wz-AlN:B (16.7 at.% of cations) with B in unbroken [0001] columns, no applied stress or strain, modeled with an Al40B8N48 cell | HSE06 hybrid DFT (remark: not checked against measurements) | lattice constant a 3.021 Å | unit-cell parameter c 4.811 Å
gas-phase dissociation B(NMe2)⁺ → B⁺ + NMe2 | ωB97M-V//ωB97X-D3(BJ) (remark: not checked against measurements) | 0 K dissociation energy 5.07 eV
non-crystalline InGaZnO4 formed by cooling at 270 kelvin per picosecond, O atom (bonded to 2 In and 2 Zn; 3.19 Å from the defect) at an O vacancy (charge 0; the missing O was bonded to 1 In, 1 Ga and 1 Zn; nearest metals Ga at 1.6 Å, In at 2.4 Å, Zn at 2.5 Å, Zn at 2.8 Å and In at 3.0 Å) | HSE06 on r2SCAN geometries (remark: such values missed their lab check; a learned potential made the glass; it may ionize in a larger cell) | ¹⁷O C_Q -3.37 MHz
perovskite modification of SrTiO3, Cc phase, epitaxially strained in the (111) plane to match SrIrO3 | r2SCAN+rVV10 (remark: not checked against measurements) | ECN of Ti 5.8 | largest titanium shift from the ideal position 0.10 Å | largest oxygen shift from the ideal position 0.13 Å
the gas-phase dissociative ionization e⁻ + SiHBrI2 → SiBrI2⁺ + H + 2 e⁻ | PBE0-D3(BJ)//ωB97X-D3(BJ) (remark: not checked against measurements) | 0 K thermochemical threshold energy 10.79 eV
clean α-Al2O3(0001) surface, ordered monolayer of the sulfonic acid C10H5F17O3S (R-SO3H → RSO3* + H*, R = 1H,1H,2H,2H-perfluorodecyl, H* on a surface anion), molecular coverage 2.04 nm⁻², 2 per periodic cell | rev-vdW-DF2 (remark: this kind of calculation missed its lab check; such tilts were far too large; a surface atom has sunk, which raises the work function, and another form may be as low) | tail tilt ⟨θ⟩ from the surface normal 59.5 deg
HBr adsorbed on a bare NiSi(010) slab, Pnma convention with the shortest lattice constant along b, coverage 0.89 per nm², reacted: split into Br (on Si) and H (on Si), 1 Br-H bond opened | RPBE (remark: not checked against measurements; the thin slab distorts; the surface is metastable, as it has a lower form; other products may be lower) | adsorption energy with surface reaction, referenced to the gas-phase molecule (exothermic negative) -1.72 eV
C dangling bond (backed by three C) near the interface of SiO2 on diamond(111), 0.7 Å into the diamond from interface 1, total charge 0, reaction: C• + H2 → C-H + H | LC-ωPBE + transition-state theory with a kT/h prefactor (remark: one path at one site in one model; not checked against measurements) | log10 of the ZPE-corrected forward rate constant in s⁻¹ at 125 °C 4.9 | log10 of the ZPE-corrected forward rate constant in s⁻¹ at 400 °C 8.4 | log10 k_−1 (k_−1 in s⁻¹, reverse step, ZPE-corrected) at 125 °C 4.2 | log10 k_−1 (k_−1 in s⁻¹, reverse step, ZPE-corrected) at 400 °C 8.0
FeSi-type GaPt | r2SCAN + Boltzmann transport with electron-phonon scattering (remark: this method missed its lab check on Hall coefficients for a constant mean free path) | ordinary low-field Hall coefficient RH at 295 K (negative for electrons) 3.88 ×10⁻¹⁰ m³/C | phonon-limited μH(295 K) 14 cm²/(V s)
amorphous Si3N4, surface groups: 4.3 NH2/nm² + 4.3 NH/nm², (diethylamino)trimethylsilane adsorbed, 1.16 nm² supercell | ωB97M-V//r2SCAN+rVV10 (remark: not checked against measurements; one patch of a glass that a learned potential made; the slab has a lower form) | E_ads of the molecule (negative = bound) -0.92 eV
alpha-quartz SiO2 (space group P3221), C on O's site next to N on O's site, charge 0, C1 symmetry, atom: the defect's N, with 1 C and 2 Si as neighbours | r2SCAN meta-GGA | largest principal self-force constant with all other atoms frozen 38.6 eV/Å² | self-force constant along the middle principal axis with the rest of the lattice frozen 33.4 eV/Å² | on-site force constant along the softest direction (all other atoms fixed) 8.44 eV/Å²
amorphous HfO2 with 6.7 OH per nm², reaction Hf(NEtMe)4 → HfC12H32N4(H)* (in which the surface's O-H bond parts, with what it took from the surface in brackets; Hf(NEtMe)4 = tetrakis(ethylmethylamido)hafnium) at a full inhibitor layer of (dimethylamino)trimethylsilane (bound by SiMe3(NMe2) + H* → SiC3H9* + C2H7N; 2.5 per nm²), 1.19 nm² cell, gas at 10 Pa | transition-state theory on ωB97M-V//r2SCAN+rVV10 (remark: not checked against measurements; an unconfirmed saddle; one patch of a glass that a learned potential made; with estimated vibrations) | Arrhenius activation energy of the reaction from the adsorbed state at 250 °C 0.66 eV | decadic logarithm of the rate coefficient in s⁻¹ for reaction out of the adsorbed state at 250 °C 6.2 | lg(rf / s⁻¹) per site, reverse reaction excluded, T = 250 °C -0.4
gas-phase dissociative electron attachment e⁻ + Mg(NH2)(NEtMe) → Mg(NEtMe)⁻ + NH2 | PBE0-D3(BJ)//ωB97X-D3(BJ) (remark: not checked against measurements) | 0 K thermochemical threshold energy 2.33 eV
single gas-phase pair of neutral Br and In atoms, for the lowest-energy unrestricted determinant found | scalar-relativistic r2SCAN | S² expectation value at an internuclear distance of 1.3 Å 0.00 | S² expectation value at an internuclear distance of 1.4 Å 0.00 | S² expectation value at an internuclear distance of 1.5 Å 0.00 | S² expectation value at an internuclear distance of 1.6 Å 0.00 | S² expectation value at an internuclear distance of 1.8 Å 0.00 | S² expectation value at an internuclear distance of 2 Å 0.00
CH2C(C)CH2* dissociation to CH2CC* + CH2* on Al3Ta(110)-Al | r2SCAN+rVV10//rev-vdW-DF2 (remark: the same calculation in rev-vdW-DF2 missed its lab check) | forward activation barrier from the adsorbed reactant 1.49 eV
pristine Ru(0001), tetrakis(dimethylamido)hafnium adsorbed on a full inhibitor layer of 1-hexyne (bound by BuCCH → C6H9* + ½ H2; 6.3 per nm²), 1.57 nm² supercell | transition-state theory on r2SCAN+rVV10 (remark: not checked against measurements; with estimated vibrations) | log10 of the first-order rate constant for molecular desorption in s⁻¹ at 150 °C 12.8
Mo(110) with 3.6 Cl per nm² on its terrace, etch step *MoCl + *Cl → MoCl2(g) (the Mo is an adatom, and takes Cl from the terrace), 1.12 nm² cell | r2SCAN+rVV10 (remark: not checked against measurements; the open-shell product is less sure) | overall reaction energy to the desorbed products 5.64 eV | product desorption energy 5.47 eV | energy cost of releasing the gaseous product from its lowest adsorbed form found 5.80 eV
an isolated pair of neutral Ru and In atoms, lowest electronic state found, relative to the separate atoms | scalar-relativistic Hartree-Fock (remark: not checked against measurements) | two-body interaction energy at 0.8 Å separation 598.6 eV | two-body interaction energy at 0.9 Å separation 368.8 eV | two-body interaction energy at 1 Å separation 238.1 eV | two-body interaction energy at 1.1 Å separation 157.6 eV | two-body interaction energy at 1.2 Å separation 105.4 eV | two-body interaction energy at 1.3 Å separation 71.03 eV
gas-phase dissociative ionization e⁻ + SiHMe2Cl → SiMe2Cl⁺ + H + 2 e⁻ | r2SCAN-D4//ωB97X-D3(BJ) (remark: not checked against measurements) | 0 K thermochemical threshold energy 10.57 eV
the gas-phase reaction [Cu(OAc)]2 → 2 Cu(OAc) | a collision-limit estimate on ωB97M(2)//PBE0-D3(BJ) (remark: not checked against measurements) | upper bound on log10(k∞/s⁻¹) at 200 °C -23.4 | upper bound on log10(k∞/s⁻¹) at 300 °C -15.8 | upper bound on log10(k∞/s⁻¹) at 400 °C -10.5
PbRh (space group No. 191), DFT-r2SCAN optimised crystal structure | PBEsol + Boltzmann transport with a constant relaxation time (remark: the same calculation in r2SCAN missed its lab check on Hall coefficients for a constant mean free path; so anisotropic that a polycrystal's value can lie far from the mean) | ordinary Hall effect (OHE) coefficient in a weak a-axis magnetic field at 295 K (negative for electrons) 2.56 ×10⁻¹⁰ m³/C | ordinary Hall resistivity per unit field ρH/B at 295 K for weak B along c (negative for electron-like conduction) -12.3 ×10⁻¹⁰ m³/C | direction-averaged initial slope dρ_H/dB of the ordinary Hall resistivity at 295 K (negative if electron-like) -2.40 ×10⁻¹⁰ m³/C
pristine Cu(111), reaction Hf(NMe2)4 → Hf(NMe2)3* + NMe2* (Hf(NMe2)4 = tetrakis(dimethylamido)hafnium) at a full inhibitor layer of butylphosphonic acid (bound by BuPO3H2 → PC4H10O3* + ½ H2; 5.4 per nm²), less one molecule per cell,, 10 Pa gas pressure, 1.48 nm² cell | transition-state theory on optB88-vdW//r2SCAN+rVV10 (remark: not checked against measurements; a surface atom is drawn up, over an unknown barrier; from a constrained structure, not a true saddle; the final products' energy is unknown; the inhibitors move aside, over an unknown barrier; the reference layer relaxed to a lower form; with estimated vibrations) | log10 of the net rate per site in s⁻¹ at 150 °C, ignoring competing reactions -36.8 | log10 of the net rate per site in s⁻¹ at 250 °C, ignoring competing reactions -30.8 | log10 of the net rate per site in s⁻¹ at 350 °C, ignoring competing reactions -26.7
gaseous SnS, name: tin monosulfide | B2GP-PLYP-D3(BJ)//ωB97X-D3(BJ) (remark: not checked against measurements) | vertical IP 9.48 eV | adiabatic ionization potential 9.17 eV | EA_v 0.73 eV | adiabatic electron affinity 0.88 eV | vertical electron detachment energy of the anion 0.90 eV
the reaction CHOH* → CH* + OH* on Si-terminated NiSi2(111) | harmonic transition-state theory on rev-vdW-DF2 (remark: this method missed its lab check on barriers) | log10(k1/s⁻¹), forward step, T = 200 °C 5.9 | log10(k1/s⁻¹), forward step, T = 300 °C 7.0 | log10(k1/s⁻¹), forward step, T = 400 °C 7.8 | log10 of the site-normalized backward rate constant in s⁻¹ at unit coverages, 300 °C -4.3